| crystal | symmetry | method | result |
|---|---|---|---|
| CaFe3Ti4O12 | No. 204 | r²SCAN+U | n(Fe 3d) per atom summed over filled states 6.1; barycentre of the filled part of the Fe 3d band referenced to the valence band edge Ev -3.47 eV; n(Ti 3d) per atom summed over filled states 1.9; barycentre of the filled part of the Ti 3d band referenced to the valence band edge Ev -4.58 eV; n(O 2p) per atom summed over filled states 5.0; barycentre of the filled part of the O 2p band referenced to the valence band edge Ev -3.75 eV |
| Sr3CuFe2O9 | P-3m1 | r²SCAN+U | n(Cu 3d) per atom summed over filled states 9.0; Cu 3d-band center vs. EF (occupied states) -3.98 eV; n(Fe 3d) per atom summed over filled states 5.6; Fe 3d-band center vs. EF (occupied states) -5.40 eV; n(O 2p) per atom summed over filled states 5.1; O 2p-band center vs. EF (occupied states) -2.20 eV |
| NbCo2Cu | No. 123 | r2SCAN | n(Nb 4d) per atom summed over filled states 4.4; Nb 4d-band center vs. EF (occupied states) -3.44 eV; n(Co 3d) per atom summed over filled states 7.9; Co 3d-band center vs. EF (occupied states) -2.20 eV; n(Cu 3d) per atom summed over filled states 9.6; Cu 3d-band center vs. EF (occupied states) -3.65 eV |
| La8CoIn2 | No. 12 | r2SCAN | n(La 5d) per atom summed over filled states 2.3; La 5d-band center vs. EF (occupied states) -1.29 eV; n(La 4f) per atom summed over filled states 0.2; La 4f-band center vs. EF (occupied states) -0.97 eV; n(Co 3d) per atom summed over filled states 7.8; Co 3d-band center vs. EF (occupied states) -1.82 eV |
| geigerite Mn5(HAsO4)2(AsO4)2·10H2O | - | r²SCAN+U | n(Mn 3d) per atom summed over filled states 5.2; barycentre of the filled part of the Mn 3d band referenced to the valence band edge Ev -2.27 eV; n(H 1s) per atom summed over filled states 0.4; barycentre of the filled part of the H 1s band referenced to the valence band edge Ev -8.28 eV; n(As 4s) per atom summed over filled states 0.5; barycentre of the filled part of the As 4s band referenced to the valence band edge Ev -10.08 eV |
| K3NaRh2O6 | No. 12 | r2SCAN | n(K 3p) per atom summed over filled states 5.9; K 3p-band center vs. EF (occupied states) -13.84 eV; n(Rh 4d) per atom summed over filled states 7.0; Rh 4d-band center vs. EF (occupied states) -3.23 eV; n(O 2p) per atom summed over filled states 5.0; O 2p-band center vs. EF (occupied states) -3.42 eV |
| TlZnGaCl4 | No. 11 | r²SCAN+rVV10 | n(Tl 6s) per atom summed over filled states 2.0; barycentre of the filled part of the Tl 6s band referenced to the valence band edge Ev -3.46 eV; n(Tl 6p) per atom summed over filled states 0.7; n(Zn 3d) per atom summed over filled states 10; barycentre of the filled part of the Zn 3d band referenced to the valence band edge Ev -5.92 eV; n(Ga 4s) per atom summed over filled states 1.9 |
| ZrAu4Zn3 | No. 166 | r2SCAN | n(Zr 4d) per atom summed over filled states 3.2; Zr 4d-band center vs. EF (occupied states) -2.55 eV; n(Au 5d) per atom summed over filled states 9.7; Au 5d-band center vs. EF (occupied states) -5.07 eV; n(Zn 3d) per atom summed over filled states 10; Zn 3d-band center vs. EF (occupied states) -7.70 eV |
| Sr4SnI4 | No. 12 | r²SCAN+rVV10 | n(Sn 5s) per atom summed over filled states 1.7; barycentre of the filled part of the Sn 5s band referenced to the valence band edge Ev -6.47 eV; n(Sn 5p) per atom summed over filled states 4.6; barycentre of the filled part of the Sn 5p band referenced to the valence band edge Ev -0.89 eV; n(I 5p) per atom summed over filled states 5.7; barycentre of the filled part of the I 5p band referenced to the valence band edge Ev -4.73 eV |
| Rb2UOS3 | Immm | r²SCAN+rVV10 | n(Rb 4p) per atom summed over filled states 6.0; barycentre of the filled part of the Rb 4p band referenced to the valence band edge Ev -9.83 eV; n(U 6d) per atom summed over filled states 2.5; barycentre of the filled part of the U 6d band referenced to the valence band edge Ev -4.15 eV; n(U 5f) per atom summed over filled states 2.7; barycentre of the filled part of the U 5f band referenced to the valence band edge Ev -1.71 eV |
| LiPm2FeO6 | No. 148 | r²SCAN+U | n(Pm 5d) per atom summed over filled states 1.2; barycentre of the filled part of the Pm 5d band referenced to the valence band edge Ev -2.65 eV; n(Fe 3d) per atom summed over filled states 5.6; barycentre of the filled part of the Fe 3d band referenced to the valence band edge Ev -5.46 eV; n(O 2p) per atom summed over filled states 4.9; barycentre of the filled part of the O 2p band referenced to the valence band edge Ev -2.17 eV |
| Zr2Ta4Al3C3 | C2/c | r2SCAN | n(C 2p) per atom summed over filled states 3.2; C 2p-band center vs. EF (occupied states) -4.57 eV |
| Pd2ZnAl6 | No. 12 | r2SCAN | n(Pd 4d) per atom summed over filled states 9.3; Pd 4d-band center vs. EF (occupied states) -4.29 eV; n(Zn 3d) per atom summed over filled states 9.9; Zn 3d-band center vs. EF (occupied states) -8.06 eV; n(Al 3p) per atom summed over filled states 2.3; Al 3p-band center vs. EF (occupied states) -4.56 eV |
| In8GaSn2 | No. 71 | r2SCAN | n(In 5s) per atom summed over filled states 1.3; In 5s-band center vs. EF (occupied states) -4.55 eV; n(In 5p) per atom summed over filled states 1.7; In 5p-band center vs. EF (occupied states) -3.73 eV; n(Ga 4s) per atom summed over filled states 1.4; Ga 4s-band center vs. EF (occupied states) -4.97 eV |
| Zr2TaMo | P4mm | r2SCAN | n(Zr 4d) per atom summed over filled states 3.1; Zr 4d-band center vs. EF (occupied states) -1.47 eV; n(Ta 5d) per atom summed over filled states 3.9; Ta 5d-band center vs. EF (occupied states) -1.90 eV; n(Mo 4d) per atom summed over filled states 5.4; Mo 4d-band center vs. EF (occupied states) -1.90 eV |
| Ba3In2O5Cl2 | No. 139 | r2SCAN | n(Ba 5p) per atom summed over filled states 5.9; barycentre of the filled part of the Ba 5p band referenced to the valence band edge Ev -11.18 eV; n(In 5s) per atom summed over filled states 0.6; barycentre of the filled part of the In 5s band referenced to the valence band edge Ev -5.12 eV; n(In 5p) per atom summed over filled states 0.8; barycentre of the filled part of the In 5p band referenced to the valence band edge Ev -3.03 eV |